DFT results

InSnBi [P3m1], (112̄0)-oriented surface, 8.5 Å film by HSE (remark: doubtful: it includes the strain energy of another functional's geometry) => surface energy per unit area 0.29 J/m²
HgPbO3 [R-3], (11-20) surface, 11.6 Å film by HSE (remark: doubtful: it includes the strain energy of another functional's geometry) => surface energy per unit area 0.66 J/m²